r2SCAN meta-GGA gives Sc6NiIn2 (P-62m) a minimum scandium–nickel bond distance d_min of 2.61 Å and a minimum scandium–indium bond distance d_min of 3.05 Å.

r2SCAN+rVV10 gives C26H32N2 (P-1) a formation energy per atom of -0.06 eV atom⁻¹.

r2SCAN meta-GGA gives CaYAu2In4 (Amm2) an elastic modulus c11 of 103 GPa, an elastic modulus c12 of 72.2 GPa, an elastic modulus c13 of 41.6 GPa, an elastic modulus c22 of 131 GPa, an elastic modulus c23 of 42.2 GPa and an elastic modulus c33 of 136 GPa.

r2SCAN meta-GGA gives Y3Rh (Pnma) a DOS(EF) of 0.91 per eV per atom.

r2SCAN+rVV10 gives Cs2NiAs2 (Cmcm) a theoretical bandgap energy of 0.54 eV.

r2SCAN+rVV10 gives YSb2 (C2/m) a theoretical bandgap energy of 0.00 eV.

r2SCAN+rVV10 predicts that CrSe3 (P21/m) has a highest spin moment in any atom-centred sphere of 2.52 Bohr magnetons.

r2SCAN+U predicts that TlNiAu2O6 (C2/c) has a CBM effective mass of 2.70 m_e.

r2SCAN meta-GGA gives SrPd2PtAs (P4/nmm) a Pd 4d orbital occupancy per atom of 9.3, an occupied Pd 4d band center relative to the Fermi level of -2.89 eV, a Pt 5d orbital occupancy per atom of 9.2, an occupied Pt 5d band center relative to the Fermi level of -2.92 eV, an As 4s orbital occupancy per atom of 1.6 and an occupied As 4s band center relative to the Fermi level of -12.05 eV.

r2SCAN+rVV10 gives C8H20AlNO (P-1) a size of the Al NMR quadrupolar coupling CQ of 22.7 MHz, a frequency of the uppermost Al NQR line of 6.12 MHz, a zz component of the O electric-field-gradient tensor in its principal axis system of 20.3 ×10²¹ V/m², an asymmetry parameter of the electric field gradient at O of 0.41, a size of the O NMR quadrupolar coupling CQ of 12.5 MHz and a frequency of the uppermost O NQR line of 3.65 MHz.

r2SCAN meta-GGA gives Ca2MgRuO6 (C2/m) a ρλ along the worst axis of 38.5 ×10⁻¹⁶ Ω m² and a spin polarisation of the current of 100 %.

r2SCAN meta-GGA gives AcBiV2O8 (I-4m2) a zz component of the Bi electric-field-gradient tensor in its principal axis system of 4.07 ×10²¹ V/m², an asymmetry parameter of the electric field gradient at Bi of 0.00, a size of the Bi NMR quadrupolar coupling CQ of 41.5 MHz, a frequency of the uppermost Bi NQR line of 6.92 MHz, a zz component of the Ac electric-field-gradient tensor in its principal axis system of 4.84 ×10²¹ V/m² and an asymmetry parameter of the electric field gradient at Ac of 0.00.